Simulation summary

Q: What does B3LYP-D4/C-PCM with no outer waters give for aqueous [Ga(H3SiO4)(H2O)5]²⁺ (octahedral, singlet, ligand bound by 1 O, protonated at O ×3; ligand, in any protonation state: silicate)?
A: The bond distance d(O–H) for the H with the most positive atomic charge is 0.974 Å, the zero-point vibrational energy is 460.5 kJ/mol and the coordination number of Ga is 6.

Q: What does B3LYP-D4/C-PCM with no outer waters give for [CeBr(H2O)8]2+ (solvent: water) (tricapped trigonal prismatic, doublet)?
A: The bond distance d(O–H) for the H with the most positive atomic charge is 0.971 Å, the zero-point vibrational energy is 499.5 kJ/mol and the coordination number of Ce is 9.

Task: estimate the B3LYP-D4/C-PCM with no outer waters result for the aqueous [Ti(C3H4O3)(OH)2(H2O)2] complex (distorted octahedral, singlet, ligand bound by 1 alcohol O and 1 carboxyl O; ligand, in any protonation state: L-lactate).
Answer: bond distance d(O–H) for the H with the most positive atomic charge 0.972 Å, zero-point vibrational energy 387.9 kJ/mol and coordination number of Ti 6

Q: What does B3LYP-D4/C-PCM with no outer waters give for [Ge(H2O)4]2+ (solvent: water) (distorted seesaw, singlet)?
A: The bond distance d(O–H) for the H with the most positive atomic charge is 0.976 Å, the zero-point vibrational energy is 257.7 kJ/mol and the coordination number of Ge is 4.

Q: What does B3LYP-D4/C-PCM with no outer waters give for the monoanion [MoO2F3(H2O)]⁻ in water solution (distorted octahedral structure, 2S + 1 = 1)?
A: The bond distance d(O–H) for the H with the most positive atomic charge is 0.971 Å, the zero-point vibrational energy is 95.7 kJ/mol and the coordination number of Mo is 6.

Q: What does B3LYP-D4/C-PCM with no outer waters give for aqueous [Sb(C2O4)(OH)2]⁻ (seesaw, singlet, ligand bound by 2 carboxyl O; ligand, in any protonation state: oxalate)?
A: The bond distance d(O–H) for the H with the most positive atomic charge is 0.972 Å, the zero-point vibrational energy is 134.6 kJ/mol and the coordination number of Sb is 4.

Task: estimate the B3LYP-D4/C-PCM with no outer waters result for aqueous [WO2(C3H2O4)(OH)2]²⁻ (distorted octahedral, singlet, ligand bound by 2 carboxyl O; ligand, in any protonation state: malonate).
Answer: bond distance d(O–H) for the H with the most positive atomic charge 0.969 Å, zero-point vibrational energy 228.3 kJ/mol and coordination number of W 6

Q: What does B3LYP-D4/C-PCM with no outer waters give for the monoanion [Cu(C4H4O6)(H2O)2]⁻ in water solution (roughly seesaw, singlet, ligand bound by 2 alcohol OH, protonated at coordinated alcohol O ×2; ligand, in any protonation state: L-tartrate)?
A: The bond distance d(O–H) for the H with the most positive atomic charge is 0.970 Å, the zero-point vibrational energy is 370.3 kJ/mol and the coordination number of Cu is 4.

Q: What does B3LYP-D4/C-PCM with no outer waters give for aqueous [In(C6H15NO3)(H2O)3]³⁺ (capped octahedral, singlet, ligand bound by 3 alcohol OH and 1 amine N, protonated at coordinated alcohol O ×3; ligand, in any protonation state: triethanolamine)?
A: The bond distance d(O–H) for the H with the most positive atomic charge is 0.973 Å, the zero-point vibrational energy is 790.2 kJ/mol and the coordination number of In is 7.

Q: What does B3LYP-D4/C-PCM with no outer waters give for [Al(C6H8N3O2)(H2O)3]2+ (solvent: water) (octahedral, singlet, ligand bound by 1 amine N, 1 carboxyl O and 1 ring N, protonated at ring N; ligand, in any protonation state: L-histidinate)?
A: The bond distance d(O–H) for the H with the most positive atomic charge is 0.973 Å, the zero-point vibrational energy is 605.0 kJ/mol and the coordination number of Al is 6.

Q: What does B3LYP-D4/C-PCM with no outer waters give for the aqueous [Zr(O2)2(H2O)4] complex (distorted dodecahedral, singlet, ligand bound by 4 O; ligand, in any protonation state: peroxide)?
A: The bond distance d(O–H) for the H with the most positive atomic charge is 0.971 Å, the zero-point vibrational energy is 283.0 kJ/mol and the coordination number of Zr is 8.

Task: estimate the B3LYP-D4/C-PCM with no outer waters result for aqueous [Si(C2H4NO2)2(OH)4]²⁻ (octahedral, singlet, ligand bound by 2 amine N; ligand, in any protonation state: glycinate).
Answer: bond distance d(O–H) for the H with the most positive atomic charge 0.965 Å, zero-point vibrational energy 520.8 kJ/mol and coordination number of Si 6